HZO (HfZrO₄) in Pc, No. 7, C-H pair (C_{O}–Hᵢ), O site, 2 Hf + 2 Zr neighbours at a mean 2.19 Å, net moment 1 μB at charge -2 and 0 μB at charge -3, metastable form at charge -2 by DFT-HSE06 (remark: one charge is never the lowest (negative U)) → ΔQ (-2/-3) 2.35 amu^½ Å, maximum atomic displacement between charge states -2 and -3 0.11 Å
transition state of the gas-phase oxidative addition Pt(CH3)2(cod) + CH3CH2I → Pt(C2H5)(CH3)2(cod)I, singlet path; cod: 1,5-cyclooctadiene by ωB97X-D3(BJ) → r(C–I) for the bond being broken 2.49 Å, Mayer bond order of the breaking C–I bond 0.62, incipient Pt–C bond distance 2.43 Å, Mayer bond order between the bond-forming Pt and C atoms 0.41, incipient Pt–I bond distance 2.64 Å, Mayer bond order between the bond-forming Pt and I atoms 0.54
the reaction cyclo[C(CH2CH3)CH(O)CHCHCH]* + O* → cyclo[C(CHCH3)CH(O)CHCHCH]* + OH* on Rh(100) by harmonic transition-state theory on RPBE//rev-vdW-DF2 → log10 k_fwd (s⁻¹ per site, unit coverages) at 200 °C 4.4, log10 k_fwd (s⁻¹ per site, unit coverages) at 300 °C 5.8, log10 k_fwd (s⁻¹ per site, unit coverages) at 400 °C 6.8, log10 kb (s⁻¹ per site, unit coverages) at 300 °C 4.1
amorphous indium gallium oxide with an atomic In:Ga ratio of 1:2, O atom (bonded to 2 In and 1 Ga; 2.82 Å from the defect) at interstitial H (charge -1; as H on metal; nearest metals Ga at 1.8 Å, In at 2.1 Å, In at 2.4 Å, In at 3.3 Å and Ga at 3.5 Å) by LAK on r2SCAN geometries (remark: such values missed their lab check; a learned potential made the glass; usually not the lowest form at this charge; includes a lasting rearrangement of the glass) → ¹⁷O QCC (C_Q) 5.63 MHz
AlN in F-43m, C on Al's site at the intrinsic stacking fault on (111), charge +1 by PBEsol on rescaled r2SCAN geometries (VASP) (remark: not checked against measurements; uncertain by about 0.02 eV from the potential step across the fault) → dopant segregation energy at the site closest to the fault plane, taken from the side of the polar fault with the lower dopant energy, negative values meaning segregation is favored 0.153 eV, dopant segregation energy at the most favorable site near the fault, taken from the side of the polar fault with the lower dopant energy, negative values meaning segregation is favored 0.015 eV
CaF2(111), reaction CaBr* + F* + HBr(g) → CaBr2* + HF(g) at a top Ca atom (originally bonded to 7 F), 1.52 nm² cell by HSE06-D3(BJ)//r2SCAN+rVV10 (remark: not checked against measurements; a state may be metastable) → reaction energy of the ligand's uptake -0.33 eV
Pd2Al3 in P-3m1, D513 structure, in shear on (11-20) along [0001], other stresses relaxed by DFT-r2SCAN (remark: the indices depend on the axes' setting, which may be turned 180° about c from the usual one) → linear-elastic shear modulus 73 GPa
amorphous oxide with a metal composition of In:Ga:Zn = 2:1:3, O atom (bonded to 2 In and 2 Zn; 3.79 Å from the defect) at an O vacancy holding one H (charge +1; as H on metal; the missing O was bonded to 3 In and 1 Zn; nearest metals In at 2.0 Å, Zn at 2.3 Å, In at 2.4 Å, In at 2.5 Å and Zn at 2.8 Å) by DFT-r2SCAN (remark: such values missed their lab check; a learned potential made the glass) → ¹⁷O QCC (C_Q) 3.28 MHz, electric-field-gradient (EFG) asymmetry η 0.41
amorphous In-Ga oxide (In:Ga = 1:1), In atom (bonded to 6 O; to 7 O without the defect; 2.05 Å from the defect) at an O vacancy (charge +2; the missing O was bonded to 3 In and 1 Ga; nearest metals In at 2.0 Å, In at 2.1 Å, Ga at 2.3 Å, In at 2.5 Å and Ga at 3.3 Å) by DFT-r2SCAN (remark: not checked against measurements; a learned potential made the glass; without the cell's charged background, about 0.2 eV higher per unit of positive charge; with the core hole its sign may differ) → In 1s binding energy shift without final-state effects, relative to the In average in the defect-free film 0.04 eV, ΔEB(In 1s, initial state) with respect to the same site in the defect-free cell 0.25 eV
ferroelectric LiNbO3 in R3c, Ca on Nb's site by DFT-r2SCAN (remark: this charge state isn't settled) → shortest Ca–O separation, defect charge +3 2.18 Å, displacement of Ca from the lattice site in charge state +3 0.25 Å
amorphous In-Ga-Zn oxide (In:Ga:Zn = 5:1:3), In atom (bonded to 5 O; 3.66 Å from the defect) at an O vacancy holding two H (charge +2; as one H on metal and a hydroxyl; the missing O was bonded to 2 In and 2 Zn; nearest metals In at 1.9 Å, Zn at 2.1 Å, Zn at 2.2 Å, In at 2.6 Å and Zn at 3.7 Å) by DFT-r2SCAN (remark: not checked against measurements; a learned potential made the glass; without the cell's charged background, about 0.2 eV higher per unit of positive charge; with the core hole its sign may differ) → In 1s binding energy shift without final-state effects, relative to the In average in the defect-free film 0.05 eV, ΔEB(In 1s, initial state) with respect to the same site in the defect-free cell -0.01 eV
bare Ag(111) surface, ordered monolayer of the sulfonic acid C8H18O3S (R-SO3H → RSO3* + ½ H2, R = octyl), packing density 4.63 molecules/nm², 1 per supercell by optB88-vdW on rev-vdW-DF2 geometries (remark: this kind of calculation missed its lab check; such changes were mostly too negative; noisy by about 0.05 eV) → coating-induced work function change -1.08 eV
W–O bond cleavage in WO₂(OH)-OWO₂OH (a cluster model of WO₃) by HF₂⁻ in aqueous solution, 2 additional explicit H₂O, etchant at 1 mol L⁻¹, path starting with binding of the new group at the metal center by ωB97M-V/SMD//B3LYP-D4 (remark: this method missed its lab check; no saddle was found, so a constrained structure stands in for it; includes the metal's uptake of water; the metal may hold too few waters; forms with a further bridge, which can be much lower, were left out) → third-step (W–O bond scission) transition-state electronic energy relative to the reactants at infinite separation -132.6 kJ/mol
amorphous indium zinc oxide with an atomic In:Zn ratio of 2:1, O atom (neighbours Zn at 2.05 Å (which has 5 O), In at 2.13 Å (6 O), In at 2.15 Å (6 O), In at 2.17 Å (6 O)), sample 3, generated by quenching, no defect introduced, smeared by 1 eV, energy axis anchored to the peak position measured for ZnO by LAK with a full core hole on r2SCAN geometries (remark: not checked against measurements; a learned potential made the glass) → O K-edge absorption cross section at the 1st of 2 peaks 0.84 Mb, O K-edge XANES peak height (absolute cross section, 2nd of 2 peaks) 0.79 Mb
aqueous [Hg(C10H12N2O8)(H2O)]²⁻, distorted capped trigonal prismatic, singlet, ligand bound by 2 amine N and 4 carboxyl O; ligand, in any protonation state: ethylenediaminetetraacetate by ωB97M-V/SMD//B3LYP-D4 with no outer waters → IAO charge on Hg 1.44 e, intrinsic atomic orbital charge on the ethylenediaminetetraacetate ligand -3.43 e, sum of IAO atomic charges over the coordinated water molecule -0.01 e, intrinsic atomic orbital (IAO) charge of the most positive hydrogen 0.414 e
NiAl in Pm-3m, La on Ni's site, rich limits set by the pure elements or spontaneous vacancies, ignoring other compounds by optB86b-vdW on r2SCAN geometries (remark: not checked against measurements; may not be converged with the cell's size) → defect formation energy of dissolved La, Ni-rich chemical potentials, bulk La reference 5.59 eV, defect formation energy of dissolved La, Al-rich chemical potentials, bulk La reference 4.53 eV
initially bare 4H-SiC(11-20), after adsorbing 11.2 HF per nm², 1.07 nm² cell by r2SCAN+rVV10 (remark: a rebuilt layer, which a real surface needn't reach) → nbb,broken per simulation cell 4
F_O in amorphous In-Ga-Zn-O (In:Ga:Zn = 4:1:1), in place of an O atom that was bonded to four In atoms at 2.12, 2.15, 2.17 and 2.20 Å by DD-PBE0 (remark: a learned potential made the glass; not checked against measurements; one site in one model) → Fermi level, counted upwards from the conduction band minimum, at which the ion takes two electrons and parts into a neutral O vacancy and a distant ion (charge +1) 0.63 eV
amorphous gallium zinc oxide with an atomic Ga:Zn ratio of 1:1, Ga atom (bonded to 4 O; 3.39 Å from the defect) at an O vacancy (charge 0; the missing O was bonded to 2 Ga and 1 Zn; nearest metals Ga at 1.4 Å, Zn at 1.9 Å, Ga at 2.0 Å, Ga at 3.3 Å and Ga at 3.4 Å) by DFT-r2SCAN (remark: not checked against measurements; a learned potential made the glass; with the core hole its sign may differ) → Ga 1s binding energy shift without final-state effects, relative to the Ga average in the defect-free film 0.74 eV, ΔEB(Ga 1s, initial state) with respect to the same site in the defect-free cell 0.11 eV
zinc-blende GaAs in F-43m, Ga on As's site next to Ga on As's site, charge +1, spin 1/2, about Cs symmetry, nucleus: As with 4 Ga at 2.45 to 2.47 Å, 3.39 Å from the atom with the most spin, mean of 2 alike by PBEsol on HSE06 geometries (remark: the ground state is unsure) → arsenic-75 quadrupolar coupling constant CQ 42.9 MHz, ∫(ρ↑ − ρ↓) dV over the atom's Voronoi cell 0.051 electrons
Ta_Ti substitutional defect at the (113) twin boundary in C54-type TiSi₂, substituting on the most compressed Ti site, one solute atom per 0.72 nm², with a the shortest axis and c the longest by DFT-r2SCAN (remark: not checked against measurements) → energy change on moving the solute from a substitutional site in bulk TiSi₂ to the segregation site 0.17 eV
two H at a single O vacancy site in amorphous In Zn oxide with In and Zn in the atomic ratio 1:2, averaged over sites by DD-PBE0 + transition-state theory with r2SCAN prefactors (remark: a learned potential made the glass; not checked against measurements) → log10 of the jump rate in Hz at 100 °C, lowest-barrier H hop between metal neighbours, charge state 0 4.3, log10 of the jump rate in Hz at 250 °C, lowest-barrier H hop between metal neighbours, charge state 0 6.9, log10 of the jump rate in Hz at 400 °C, lowest-barrier H hop between metal neighbours, charge state 0 8.3
gas-phase formation of SiH(OH)₃ and CH₄ from SiH(CH₃)(OH)₂ and H₂O by protonolysis by transition-state theory with Eckart tunneling on PW6B95-D3(BJ)//ωB97X-D3(BJ) (remark: the same calculation in ωB97M-V missed its lab check on rates) → log10 rate constant (cm3 molecule-1 s-1, 100 °C, high-P limit) -35.7, log10 rate constant (cm3 molecule-1 s-1, 200 °C, high-P limit) -31.4, log10 rate constant (cm3 molecule-1 s-1, 300 °C, high-P limit) -28.5, log10 rate constant (cm3 molecule-1 s-1, 400 °C, high-P limit) -26.4
amorphous oxide with a metal composition of In:Ga:Zn = 3:2:1, O atom (bonded to 1 In and 2 Ga; 3.93 Å from the defect) at an O vacancy (charge +2; the missing O was bonded to 1 In and 2 Ga; nearest metals In at 1.9 Å, Ga at 2.2 Å, Ga at 2.7 Å, Ga at 3.4 Å and Ga at 3.5 Å) by DFT-r2SCAN (remark: such values missed their lab check; a learned potential made the glass; includes a lasting rearrangement of the glass) → ¹⁷O QCC (C_Q) 4.07 MHz, electric-field-gradient (EFG) asymmetry η 0.66
carbon (C) in Fd3̄m, No. 227, N-S pair (NC–SC), charge +2, spin 1/2, about C3v symmetry, nucleus: C with 1 N at 1.49 Å and 3 C at 1.52 to 1.56 Å, 1.49 Å from the atom with the most spin, mean of 3 alike by DFT-HSE06 → smallest-magnitude principal value of the ¹³C hyperfine tensor -4.43 MHz, intermediate-magnitude principal value of the ¹³C hyperfine tensor -6.92 MHz, ¹³C hyperfine principal value Azz (largest in magnitude) -8.16 MHz, core contribution to A_iso(¹³C) 1.96 MHz
clean Ir(111) surface, band of the skeletal bend at CH bonded to two C and Ir (the 2nd highest in wavenumber of 3 such; 2 modes per cell) at the reacting site before the step C5H5* + H* → CpH (earlier: CpH dissociates at a bond to H), 1.0 nm² per periodic cell by r2SCAN+rVV10 (remark: such values missed their lab check in r2SCAN+rVV10) → lowest harmonic frequency in the band 604 cm⁻¹, max. harmonic freq. in the band 638 cm⁻¹
NH₂/NH-terminated β-Si₃N₄(0001) (6.0 NH₂/nm², 6.0 NH/nm²), etch step (*N)2(*NH)Si(CF3) + HCl(g) → (*N)2(*NH)SiCl + CHF3(g) (HCl replacing CF3), A_cell = 1.50 nm² by HSE06-D3(BJ)//r2SCAN+rVV10 with a ωB97M-V cluster correction (remark: r2SCAN+rVV10 missed its lab check on barriers; a higher saddle may lie on the way) → E(TS) − E(separated reactants) 2.25 eV
amorphous gallium zinc oxide with an atomic Ga:Zn ratio of 2:1, O atom (bonded to 2 Ga and 1 Zn; to 2 Ga and 2 Zn without the defect; 2.56 Å from the defect) at interstitial H (charge -1; as a hydroxyl; nearest metals Ga at 2.5 Å, Zn at 2.5 Å, Zn at 2.5 Å, Zn at 2.6 Å and Ga at 2.7 Å) by LAK on r2SCAN geometries (remark: such values missed their lab check; a learned potential made the glass; metals trap two of the electrons; includes a lasting rearrangement of the glass) → ¹⁷O QCC (C_Q) 3.90 MHz
diffusion of the pair of substitutional Sn and a vacancy on Cu sites in bulk θ-CuAl2 by DFT-PBEsol (remark: not checked against measurements; the defect's lowest form includes an antisite, and might come apart; a path might leave an antisite behind) → diffusion barrier 1.45 eV
single Si atom on free-standing monolayer h-BN with a four-atom hole (one N and its three neighbours) whose 6 edge atoms are each terminated by one H by r2SCAN+rVV10 (remark: r2SCAN+rVV10 missed the one such barrier measured) → energy at the permeation saddle point (free-atom limit taken as zero) 0.35 eV, relative energy of the penetration transition state, pristine-sheet adatom reference 1.10 eV
baddeleyite-type hafnia, Ta-N pair (Ta_{Hf}–Nᵢ), charge -3, spin 1/2, about C1 symmetry, nucleus: N with 1 Ta at 2.10 Å, 3 Hf at 2.12 to 2.23 Å and 1 O at 2.38 Å, part of the defect, 2.1 Å from the atom with the most spin by PBEsol on HSE06 geometries (remark: the sign means little, as η is near 1) → ¹⁴N quadrupole coupling constant e²qQ/h -0.57 MHz
hafnium (Hf) in P6₃/mmc, No. 194, interstitial Ni diffusion by RPBE on r2SCAN geometries (remark: not checked against measurements; a lower path may be missing) → highest saddle-point energy along the Ni diffusion path relative to bulk Ni 1.53 eV